Calculated properties

- rhombohedral NaNbO3 [R3c], (11-20) surface, 8.2 Å film: PET-MAD-S 1.6 (machine-learned potential) surface energy σ 1.1 J m-2
- Ag3NbTe3S [R3m]: HSE06@PBE calculated bandgap energy 1.8 eV
- AgIn [P3m1], (11-20) surface, 6.2 Å film: PET-OMAD-S (machine-learned potential) surface energy σ 0.6 J m-2
- HfZrTiN3 [Imm2], (010) surface, 4.4 Å film: DFT (r2SCAN) work function 2.6 eV
- MnNbBr6 [P-31m]: rev-vdW-DF2 (remark: doubtful) N(E) within ~0.4 eV of E_F 0.352 states/eV per atom, spin polarization P close to the Fermi level -42.38 %
- ZnO [F-43m], (110) surface, 8.0 Å film: HSE06@PBE electron affinity χ 4.5 eV [experimental value: ZnO (P63mc): electron affinity 4.2 eV (approximate)]
- anticotunnite Cs2Se, (001) surface, 10.7 Å film: DFT (LDA) (remark: doubtful: it includes the strain energy of another functional's geometry) surface energy σ 0.2 J m-2
- In2PBr [Pmn21], sheet, 1 layer: PBE+D3(BJ) heat of formation -0.3 eV per atom
- ordered Ga0.5Al2.5N2As [P3m1], Si-for-N substitution (SiN) (site 1 of 4), 1 in 16: MACE-MPA-0 (machine-learned potential) substitutional energy 5.3 eV
- Sr2PbBaHF7 [Pm]: LAK (remark: doubtful: it includes the strain energy of another functional's geometry) heat of formation -3.5 eV per atom
- Rb2Pd3Se4 [Fddd], Ni-for-Pd substitution (NiPd) (site 2 of 2), 1 in 12: DFT (PBEsol) (remark: doubtful: the cell, or its vacuum, may be too small for this result) calculated widest band gap in the vicinity of the Fermi level 0.722 eV, calculated electronic gap between occupied and empty levels 0.722 eV
- cadmoselite (CdSe), (11-20) surface, 10.8 Å film: r2SCAN+D3(BJ) electron affinity χ 4.2 eV [experimental value: CdSe (P63mc): electron affinity 4.95 eV (approximate value)]
- Ni3GeSi2 [Pmmn], (001) surface, 14.3 Å film: DFT (PBE) surface energy σ 1.3 J m-2
- ordered Mg0.6Zn0.4O [C2/m], (100) surface, 12.8 Å film: DFT (LDA) VBM depth below vacuum 4.3 eV
- ordered Ge1.5Si1.5N4 [P-6], O-for-N substitution (ON) (next to 3 Ge), 4.17% O: DFT (PBEsol) lattice parameter a 7.876 Å, unit-cell parameter c 3.001 Å, mean distance between the dopant and its 3 nearest neighbours 1.918 Å, atomic volume change ΔΩ/Ω_0 1.164 %
- B2 CoFe [Pm-3m], (110) surface, 8.0 Å film: DFT (PBE) average nearest-neighbour interatomic distance 2.413 Å, film thickness measured between the outermost atomic centers 6.072 Å, shortest nearest-neighbor distance 2.363 Å
- dhcp Pd [P63/mmc], (0001) surface, 6.8 Å film: optB88-vdW calculated bandgap energy 0.0 eV [experimental value: bulk Pd (phase not stated): band gap 0 eV (a metal, no gap)]
- Ge3C [P2/m], neutral C monovacancy (VC), 32-atom cell, Ge-rich: DFT (PBE) energy of formation 0.4 eV
- MnVCS [P3m1], N-for-C substitution (N_{C}) (next to 6 V), 12.5% N: DFT (PBEsol) lattice parameter a 2.914 Å, unit-cell parameter c 11.29 Å, mean distance between the dopant and its 6 nearest neighbours 2.112 Å, atomic volume change ΔΩ/Ω_0 -0.388 %
- ReCoB, film, in (100) orientation,, about 8 Å thick, with Au for the outermost Co: DFT (PBE) N(E) within ~0.2 eV of E_F 0.653 states/eV per atom
- Ca2Pd3AuSi4 [C222]: DFT (PBEsol) N(E) within ~0.4 eV of E_F 0.464 states/eV per atom, mixing enthalpy with respect to I4/mmm CaPd2Si2 and I4/mmm CaAu2Si2 0.084 meV/atom
- HfTa3Se7O [Pmm2]: DFT (PBE) N(E) within ~0.4 eV of E_F 0.427 states/eV per atom
- TlSe-type TlInSe2, (101) surface, 5.2 Å film: PET-OMat-S (machine-learned potential) surface energy σ 0.1 J m-2
- ScIn3N4 [Pm], Pb substituting for Sc, 1 in 4: DFT (r2SCAN) lattice parameter a 5.709 Å, unit-cell parameter b 3.561 Å, unit-cell parameter c 6.154 Å, mean distance between the dopant and its 4 nearest neighbours 2.250 Å, atomic volume change ΔΩ/Ω_0 1.909 %